Calculations on WCo2Pd2 (space group C2/m) with r2SCAN yield a magnetic moment of 0.00 Bohr magnetons per atom.
Calculations on Ba<sub>2</sub>TiO<sub>4</sub> (space group Ama2) with r2SCAN yield a magnetic moment of 0.00 Bohr magnetons per atom.